{"formula": "Na3N (trisodium nitride)", "sg": "No. 221", "xc": "B3LYP", "theoretical bandgap energy [eV]": 0.00}
{"formula": "LiCN2H", "sg": "No. 146", "xc": "r2SCAN meta-GGA", "average volume per atom [A^3/atom]": 9.5}
{"formula": "CaYAgS3", "sg": "No. 160", "xc": "r2SCAN meta-GGA", "heat of formation [eV atom⁻¹]": -1.84}
{"formula": "Rb2CS3", "sg": "No. 42", "xc": "HSE06 hybrid DFT", "theoretical bandgap energy [eV]": 2.48}
{"formula": "LuZrTcBe", "sg": "No. 99", "xc": "isotropic Eliashberg theory in PBEsol", "superconducting transition temperature from isotropic Eliashberg theory [K]": 1.3}
{"formula": "TlBa2CaCu2O7", "sg": "No. 123", "xc": "r2SCAN+rVV10", "total magnetic moment per atom [μ_B/atom]": 0.00}
{"formula": "NbMoH4", "sg": "No. 123", "xc": "r2SCAN meta-GGA", "intraband plasma energy at the r2SCAN level [eV]": 5.48, "300 K resistivity of 8-nm-wide square nanowires calculated with the r²SCAN functional [μΩ·cm]": 27.9, "phonon-limited resistivity at 77 K from the Ziman formula (r2SCAN) [μΩ·cm]": 2.89, "phonon-limited temperature coefficient of resistivity α (r2SCAN, 300 K) [% per K]": 0.38, "τ_Drude (300 K, r2SCAN) [fs]": 8.4, "ratio of the largest to the smallest principal resistivity": 1.31}
{"formula": "Ti2O3(TeO3)", "sg": "No. 157", "xc": "r2SCAN with independent particles and HSE06's gap, where absorption reaches 1 per μm", "photon energy at which the absorption coefficient reaches 1 μm⁻¹ [eV]": 3.65}